Crystal, Space group, Case, Functional, Calculated minimum vertical band gap [eV], measured
GaN, P6_3/mmc, -, r2SCAN, 1.843, "GaN (wurtzite, P63mc): band gap 3.4 eV (at Γ)"
Li4NCl, R-3m, -, HSE06@PBE, 3.091, -
Cd4Pb2S5Te, P3m1, -, LDA+U, 0.849, -
BiSbO3, R-3, -, GW (G0W0@PBE), 3.327, -
Na5Cl3I2, C2/m, "(001) biaxial strain, ε = +1%", LDA, 3.169, -
MgCdZnTe3, P3m1, -, GW (G0W0@PBE), 1.853, -
Sc3In2N5, R-3m, "ε_biax = +1.5% in the (0001) plane, all other strains zero", PBE, 1.942, -
Ga2Al2AsP3, Fmm2, "uniaxial strain ∥ [010]: +2%, transverse dimensions constant", PBE+D4, 1.396, -